Computed values

The (0001) surface of Ti2Al3N (space group P63/mmc) (slab: large) was studied in r²SCAN, where its Ead of Cl using r²SCAN equals -1.62 eV, its r2SCAN-calculated adsorption energy E_ads for OH equals -1.06 eV and its atomic chlorine adsorption energy minus OH adsorption energy from the r²SCAN meta-GGA equals -0.56 eV.

The (100) face of CuAl (space group Pmma, orthorhombic) (slab: large) was studied in r²SCAN, where its Ead of Cl using r²SCAN equals -0.83 eV.

Ni12Cu2Al13Ge2 (space group P4/m, tetragonal) was studied in r²SCAN, where its Ead of Cl using r²SCAN equals -1.46 eV.

The (100) face of CoSeS (space group P2_13, cubic) (slab: large) was studied in r²SCAN, where its Ead of Cl using r²SCAN equals -0.36 eV, its r2SCAN-calculated adsorption energy E_ads for OH equals 0.50 eV and its atomic chlorine adsorption energy minus OH adsorption energy from the r²SCAN meta-GGA equals -0.86 eV.

The (0001) surface of Ni5Al4Ge2 (space group P-3m1) (slab: large) was studied in r²SCAN, where its Ead of Cl using r²SCAN equals -0.40 eV.

Within r²SCAN, HfTi7 (space group P-6m2, hexagonal) (slab: large) is found to have an Ead of Cl using r²SCAN of -3.05 eV, a r2SCAN-calculated adsorption energy E_ads for OH of -2.96 eV and an atomic chlorine adsorption energy minus OH adsorption energy from the r²SCAN meta-GGA of -0.09 eV.